The (100) surface plane of Cu2 Pt1 (C2/m) (4.0 Å film) was studied in PBE, where its average nearest-neighbor distance equals 2.535 Å, its vertical distance between the film's topmost and bottommost nuclei equals 2.595 Å and its smallest interatomic separation equals 2.495 Å.
Within r²SCAN+rVV10, a two-dimensional structure of S4 Sn1 Zr1 (P2/m) (2 layers) is found to have an average nearest-neighbor distance of 2.556 Å, a separation of the outermost nuclei along the surface normal of 8.855 Å and a mean spacing of neighbouring layers of 5.938 Å.
Within PBE, the (010) surface plane of ordered GaAs0.6Sb0.4 (Cm) (4.2 Å film) is found to have an average nearest-neighbor distance of 2.489 Å, a vertical distance between the film's topmost and bottommost nuclei of 3.090 Å and a smallest interatomic separation of 2.441 Å.
The (10-10) surface of delta′-NbN (P63/mmc) (7.8 Å film) was studied in PBE, where its average nearest-neighbor distance equals 2.156 Å, its vertical distance between the film's topmost and bottommost nuclei equals 6.447 Å and its smallest interatomic separation equals 2.127 Å.
Within PBEsol, the (100) surface plane of Ag2 Ni1 Sn1 (P4/nmm) (6.3 Å film) is found to have an average nearest-neighbor distance of 2.638 Å, a vertical distance between the film's topmost and bottommost nuclei of 4.463 Å and a smallest interatomic separation of 2.510 Å.
Within PBEsol, a (11-20) slab of Cd2 Th1 (about 8 Å thick, with Zr for the outermost Th) is found to have an average nearest-neighbor distance of 2.971 Å, a separation of the outermost nuclei along the surface normal of 5.145 Å and a shortest interatomic distance between a substituted site and the remainder of the film of 3.046 Å.
The (11-20) surface plane of Pb3 Se1 Te2 (P-3m1) (9.1 Å film) was studied in PBE, where its average nearest-neighbor distance equals 2.979 Å, its vertical distance between the film's topmost and bottommost nuclei equals 7.241 Å and its smallest interatomic separation equals 2.881 Å.
Within PBEsol, the (001) surface plane of Hf1 Se4 V1 (P21/c) (11.9 Å film) is found to have an average nearest-neighbor distance of 2.428 Å, a vertical distance between the film's topmost and bottommost nuclei of 10.41 Å and a smallest interatomic separation of 2.292 Å.
The (11-20) surface plane of B1 Ga1 P2 (P3m1) (3.5 Å film) was studied in PBE, where its average nearest-neighbor distance equals 1.983 Å, its vertical distance between the film's topmost and bottommost nuclei equals 2.450 Å and its smallest interatomic separation equals 1.870 Å.
The (001) surface plane of C1 N2 Nb2 V1 (I4/mmm) (20.0 Å film) was studied in PBE, where its average nearest-neighbor distance equals 2.089 Å, its vertical distance between the film's topmost and bottommost nuclei equals 17.79 Å and its smallest interatomic separation equals 1.977 Å.
Within PBEsol, the (001) surface of orthorhombic NiGe (Pnma) (8.6 Å film) is found to have an average nearest-neighbor distance of 2.332 Å, a vertical distance between the film's topmost and bottommost nuclei of 7.499 Å and a smallest interatomic separation of 2.320 Å.
Within PBEsol, the (010) surface plane of α-vanadia (11.5 Å film) is found to have an average nearest-neighbor distance of 1.688 Å, a vertical distance between the film's topmost and bottommost nuclei of 10.11 Å and a smallest interatomic separation of 1.579 Å.
Within PBE, the (11-20) surface plane of Au1 Ga1 Sc1 (P63mc) (8.9 Å film) is found to have an average nearest-neighbor distance of 2.691 Å, a vertical distance between the film's topmost and bottommost nuclei of 7.208 Å and a smallest interatomic separation of 2.558 Å.
The (100) surface of RhCo (C2/m) (8.3 Å film) was studied in PBEsol, where its average nearest-neighbor distance equals 2.469 Å, its vertical distance between the film's topmost and bottommost nuclei equals 6.309 Å and its smallest interatomic separation equals 2.421 Å.
Within PBEsol, the (110) surface plane of zinc-blende aluminium arsenide (12.0 Å film) is found to have an average nearest-neighbor distance of 2.445 Å, a vertical distance between the film's topmost and bottommost nuclei of 10.52 Å and a smallest interatomic separation of 2.430 Å.
The (010) surface plane of ordered GaP0.4As0.6 (Cm) (7.9 Å film) was studied in PBEsol, where its average nearest-neighbor distance equals 2.374 Å, its vertical distance between the film's topmost and bottommost nuclei equals 6.532 Å and its smallest interatomic separation equals 2.325 Å.
The (10-10) surface plane of Cr1 Fe2 (P-3m1) (6.9 Å film) was studied in PBEsol, where its average nearest-neighbor distance equals 2.348 Å, its vertical distance between the film's topmost and bottommost nuclei equals 5.538 Å and its smallest interatomic separation equals 2.331 Å.
Within PBE, the (100) surface plane of N5 Nb1 Ti4 (I4/m) (10.2 Å film) is found to have an average nearest-neighbor distance of 2.037 Å, a vertical distance between the film's topmost and bottommost nuclei of 9.470 Å and a smallest interatomic separation of 1.905 Å.
The (001) surface plane of Co1 Ge1 Ni1 Si1 (P21/m) (11.7 Å film) was studied in PBEsol, where its average nearest-neighbor distance equals 2.280 Å, its vertical distance between the film's topmost and bottommost nuclei equals 10.44 Å and its smallest interatomic separation equals 2.260 Å.
The (11-20) surface plane of B1 In1 Sb2 (P3m1) (6.1 Å film) was studied in PBEsol, where its average nearest-neighbor distance equals 2.293 Å, its vertical distance between the film's topmost and bottommost nuclei equals 4.759 Å and its smallest interatomic separation equals 1.704 Å.
The (110) surface plane of B2 nickel monoaluminide (Pm-3m) (8.1 Å film) was studied in PBEsol, where its average nearest-neighbor distance equals 2.431 Å, its vertical distance between the film's topmost and bottommost nuclei equals 6.223 Å and its smallest interatomic separation equals 2.388 Å.
Within PBEsol, the (001) surface plane of tetragonal lanthanum carbide (I4/mmm) (19.6 Å film) is found to have an average nearest-neighbor distance of 1.717 Å, a vertical distance between the film's topmost and bottommost nuclei of 17.55 Å and a smallest interatomic separation of 1.288 Å.
Within PBEsol, the (11-20) surface plane of C2 Ta1 Ti1 (R-3m) (6.2 Å film) is found to have an average nearest-neighbor distance of 2.082 Å, a vertical distance between the film's topmost and bottommost nuclei of 4.623 Å and a smallest interatomic separation of 2.045 Å.
The (010) surface plane of Si1 V1 (Amm2) (7.5 Å film) was studied in PBE, where its average nearest-neighbor distance equals 2.471 Å, its vertical distance between the film's topmost and bottommost nuclei equals 5.912 Å and its smallest interatomic separation equals 2.438 Å.